Calculated properties

compound	space group	case	functional	remark	result
dissociation step Si$_2$Cl$_6$(a) → 2 SiCl$_3$(a) on IrSi(011) with an outermost Si layer (cell edges b < a < c)	-	-	r²SCAN+rVV10//rev-vdW-DF2	the same calculation in rev-vdW-DF2 missed its lab check; only an estimate, as no saddle converged	activation barrier relative to the adsorbed reactant 0.82 eV; energy of the activated complex relative to the reactant in the gas phase 0.16 eV
Mo3 supported on 4H-SiC(0001) with one H bonded to every surface Si atom	-	most stable structure found, including reactions with the surface	r²SCAN+rVV10	this method missed its lab check; it reacts with the surface, and a lower structure may well be missing	energy gain per atom on clustering of isolated adatoms (positive if clustering is favorable) 1.91 eV; formation energy per metal atom (reference: bulk metal) 2.79 eV; energy released per atom on forming the adsorbed cluster from free gas-phase atoms (positive if exothermic) 3.20 eV
gaseous Ta(OH)3	-	-	PBE0-D3(BJ)	-	Ta-O bond length (central atom to ligand) 1.854 Å; IAO atomic charge at the Ta center 0.99 e; net Bader charge on the Ta center 1.91 e
(001)Ge/HfO$_2$ structure	-	O atom (bonded to 1 Ge at 1.74 Å and 2 Hf at 2.18 to 2.20 Å; 1.1 Å into the amorphous HfO2 from the interface) in a stack	HSE06 ΔSCF	atoms' shifts narrowly missed their lab check; one small model of the interface	ΔE$_B$(O 1s) referenced to the average line position inside the a-HfO$_2$ layer 0.78 eV
hafnium orthosilicate	I4$_1$/amd	pair made of an oxygen vacancy and a silicon vacancy, charge -1, spin 1/2, about C1 symmetry, nucleus: O with 2 Hf at 1.92 to 1.99 Å, 2.58 Å from the atom with the most spin	DD-PBE0 on HSE06 geometries	this charge is never the stable one	¹⁷O A$_{iso}$ -10.2 MHz; ¹⁷O dipolar hyperfine coupling T (A∥ = a$_{iso}$ + 2T) -3.76 MHz; ¹⁷O quadrupolar coupling constant C$_Q$ 1.86 MHz; local spin population from Voronoi analysis 0.019 electrons
reaction TaNI* → TaN* + I* on N-terminated ε-TaN(10-11)	-	-	harmonic transition-state theory on rev-vdW-DF2	this method missed its lab check on barriers	log10 of the rate constant of the forward reaction in s⁻¹ at 200 °C 9.9; log10 of the rate constant of the forward reaction in s⁻¹ at 300 °C 10.3; log10 of the rate constant of the forward reaction in s⁻¹ at 400 °C 10.6; base-10 logarithm of the per-site reverse rate constant in s⁻¹ at 300 °C and unit coverages 9.6
amorphous In-Ga-Zn-O (In:Ga:Zn = 1:1:4)	-	Zn atom (neighbours O at 1.87, 1.88, 2.07 and 2.21 Å; nearest metal Zn at 2.88 Å; 2.3 Å from the defect) at an O vacancy (charge +2; the missing O was bonded to 1 Ga and 3 Zn; nearest metals Zn at 1.8 Å, Zn at 2.3 Å, Zn at 2.3 Å, Ga at 2.3 Å and Ga at 3.2 Å)	LAK on r²SCAN geometries	such values missed their lab check; a learned potential made the glass; includes a lasting rearrangement of the glass	⁶⁷Zn quadrupole coupling C_Q (eQV_zz/h) 33.8 MHz; electric-field-gradient (EFG) asymmetry η 0.83
amorphous In-Ga-Zn oxide (In:Ga:Zn = 3:1:2)	-	O atom (bonded to 2 In and 2 Zn; 3.75 Å from the defect) at an O vacancy holding one H (charge -1; as H on metal; the missing O was bonded to 3 In; nearest metals In at 1.5 Å, In at 2.2 Å, Ga at 2.5 Å, In at 2.7 Å and In at 3.5 Å)	LAK on r²SCAN geometries	such values missed their lab check; a learned potential made the glass; it may ionize in a larger cell; metals trap two of the electrons, and in HSE06 such forms are almost never as stable as charge +1; includes a lasting rearrangement of the glass	¹⁷O C_Q -1.08 MHz
single gas-phase pair of neutral Sr and Hg atoms	-	unrestricted formalism, lowest electronic state obtained	scalar-relativistic LDA	unlike r2SCAN's	twice the total spin projection (2S_z) at 2.4 Å 0.00
aluminum	Fm$\bar{3}$m	pair of O atoms occupying interstitial sites, 108-atom host supercell, solutes separated by 2.34 Å, 2 host atoms adjacent to both, 4 aluminum atoms around each oxygen	PBEsol on rescaled r²SCAN geometries	not checked against measurements; takes r2SCAN's k-mesh correction, which is too large for this functional	binding energy E$_b$ (positive values indicate an attractive interaction) 0.072 eV
w-aluminum nitride	-	pair made of an oxygen-on-nitrogen substitution and a nitrogen vacancy, charge -1, spin 1/2, about Cs symmetry, nucleus: Al with 3 N at 1.91 to 1.95 Å, 2.65 Å from the atom with the most spin, mean of 2 alike	HSE06	-	quadrupole coupling constant C$_Q$(²⁷Al) 5.68 MHz; EFG asymmetry (V$_{xx}$ − V$_{yy}$)/V$_{zz}$ 0.15; local spin population from Voronoi analysis 0.197 electrons; net s-electron spin within the atom's projector augmented-wave sphere 0.037 electrons; atomic p spin population ρ$_p$ (PAW sphere) 0.046 electrons; d-projected spin magnetization within the atom's PAW sphere 0.007 electrons
H$_3$PO$_4$-promoted aqueous hydrolysis of the B–O bond in the borosilicate glass model cluster B(OH)$_2$–OSi(OH)$_3$	-	explicit solvation by 3 further H2O, 1 mol dm⁻³ etchant, by an associative mechanism	r²SCAN-D4/SMD//B3LYP-D4	this method missed its lab check	ΔG$_{RC}$ relative to isolated reactants (T = 25 °C) 9.6 kJ/mol; Gibbs energy of activation Δ‡G for TS1 measured from the isolated reactants (formation of the B-O bond, 25 °C) 37.4 kJ/mol; Gibbs free energy of the first intermediate (adduct) relative to the separated reactants at 25 °C 32.5 kJ/mol; relative Gibbs energy of the adduct INT2 (25 °C, separated reactants as zero) 44.3 kJ/mol; ΔG of the product complex vs. separated reactants (25 °C) 17.8 kJ/mol
gas-phase dissociative ionization e⁻ + SiF3(StBu) → SiF2(StBu)⁺ + F + 2 e⁻	-	-	PBE0-D3(BJ)//ωB97X-D3(BJ)	not checked against measurements	thermochemical onset at 0 K 13.79 eV
Rh atom dissolved interstitially in amorphous Ta$_{50}$Si$_{20}$N$_{30}$	-	initially placed in the largest voids and relaxed, averaged over sites	r²SCAN	a learned potential made the glass	Bader partial charge of rhodium at the transition state of the lowest-activation-energy hop -1.08 e; Bader volume of Rh at the saddle point of the lowest-barrier hop 19.0 Å³; Rh magmom at the transition state of the easiest hop 0.0 μB; Rh nearest-neighbor distance in the transition state of the easiest hop 2.20 Å
ZrO$_2$ (polar orthorhombic Pca2₁) doped with Sc on 12.5% of the cation sublattice and charge-balanced by vacancies on 3.12% of O sites	-	fully relaxed, one Zr$_{28}$Sc$_4$O$_{62}$ SQS, lowest unconstrained polarization switching pathway found for 32 f.u.	PBEsol	not checked against measurements; the polar phase is strongly distorted	barrier height for polarization switching 8.1 meV per formula unit
amorphous TiO2 with 4.1 OH per nm²	-	reaction O-H* + Hf(NMe2)4 → O-Hf(NMe2)3* + HNMe2 (Hf(NMe2)4 = tetrakis(dimethylamido)hafnium) at a full inhibitor layer of pyridine (bound by pyridine + H* → C5H6N*; 1.4 per nm²), 1.46 nm² cell, gas at 10 Pa	transition-state theory on optB88-vdW//r²SCAN+rVV10	not checked against measurements; from a constrained structure, not a true saddle; includes a rearrangement of the surface; one patch of a glass that a learned potential made; the reference layer relaxed to a lower form; with estimated vibrations	log10 of the net rate per site in s⁻¹ at 150 °C, ignoring competing reactions 4.1; log10 of the net rate per site in s⁻¹ at 250 °C, ignoring competing reactions 4.1; log10 of the net rate per site in s⁻¹ at 350 °C, ignoring competing reactions 3.3
pre-reactive complex for gas-phase ligand exchange between RhCl(PF3)2 and Zn(C2H5)2 to form Rh(C2H5)(PF3)2 and Zn(C2H5)Cl	-	2S+1 = 1	PBE0-D3(BJ)//ωB97X-D3(BJ)	not checked against measurements	enthalpy at 298 K with respect to the infinitely separated reactants -86.7 kJ/mol
LaSi$_2$(001)-Si (ThSi$_2$ prototype), flat clean surface	-	termination with the outermost layer 1.09 Å above the (Si) layer beneath it, primitive surface unit cell	LAK + Boltzmann transport	the same calculation in r2SCAN missed its lab check on pure metals	complement of the specularity parameter, 1 - p (0 for specular scattering) 0.223; thickness-normalized surface resistivity contribution, Δρ·t per surface, thick film, current-direction average 5.59 μΩ cm nm; Δρ·d per surface (thick-film limit, current along the less resistive of two orthogonal surface axes) 5.58 μΩ cm nm; product of film thickness and surface-induced resistivity increase per surface (thick film, current along the more resistive of two orthogonal in-plane directions) 5.60 μΩ cm nm; 1 - p, unrelaxed (0 for a specular surface) 0.233; dρ/d(1/t) per surface in the thick-film limit for specularity parameter p = 0 25.06 μΩ cm nm
In-Ga-O in the amorphous phase (In:Ga at. ratio 1:1)	-	O atom (neighbours Ga at 1.83 Å (which has 4 O), In at 2.14 Å (4 O), In at 2.17 Å (6 O); 2.18 Å from the defect) at an O vacancy (charge +2; the missing O was bonded to 1 In and 2 Ga; nearest metals Ga at 2.3 Å, Ga at 2.3 Å, Ga at 2.6 Å, Ga at 2.8 Å and In at 3.1 Å)	r²SCAN with half a core hole	such values missed their lab check; a learned potential made the glass	O K-edge absorption onset shift relative to the same atom without the defect -0.17 eV; O K-edge XAS centroid shift vs. the same atom in the defect-free structure -0.19 eV
InGaZnO$_4$ in a low-density amorphous state at 5.53 g/cm³	-	O atom (of a hydroxyl; neighbours Zn at 2.02 Å (which has 4 O), Zn at 2.06 Å (4 O), Zn at 2.10 Å (4 O); H at 0.972 Å; 0.97 Å from the defect) at interstitial H (charge -1; as a hydroxyl; nearest metals Zn at 2.4 Å, Zn at 2.5 Å, Zn at 2.6 Å, In at 3.3 Å and Ga at 3.4 Å)	HSE06 ΔSCF on r²SCAN geometries	a learned potential made the glass; it may ionize in a larger cell; metals trap two of the electrons, and in HSE06 such forms are almost never as stable as charge +1; includes a lasting rearrangement of the glass; without the cell's charged background, about 0.2 eV higher per unit of positive charge	O 1s chemical shift in binding energy, referenced to the average of all O sites in the defect-free film 2.47 eV
Ca-Pd-In compound CaPdIn$_2$	Cmcm	after r2SCAN structural relaxation, unit cell with a < c < b	LAK	-	product of bulk resistivity and electron mean free path for current along a, with constant mean free path 15.8 ×10⁻¹⁶ Ω m²; ρ₀λ product along b (constant mean free path approximation) 20.6 ×10⁻¹⁶ Ω m²; ρ₀λ product along c (constant mean free path approximation) 12.6 ×10⁻¹⁶ Ω m²; resistivity-mean free path product ρλ in the constant-λ approximation (from the orientationally averaged conductivity) 15.7 ×10⁻¹⁶ Ω m²
CH$_3$CH$_2$CH$_2$(a) → CH$_3$CHCH$_2$(a) + H(a) on the Mo(110) facet	-	-	optB88-vdW//rev-vdW-DF2	the same calculation in rev-vdW-DF2 missed its lab check	activation barrier relative to the adsorbed reactant 0.29 eV
gas-phase dissociative ionization e⁻ + ZrCl4(NMe3) → ZrCl3(NMe3)⁺ + Cl + 2 e⁻	-	-	ωB97M-V//ωB97X-D3(BJ)	not checked against measurements	thermochemical onset at 0 K 10.49 eV
gaseous AlMe2Cl⁺	-	doublet, cation of: chlorodimethylaluminium (DMAC)	ωB97X-D3(BJ)	-	zero-point energy 1.936 eV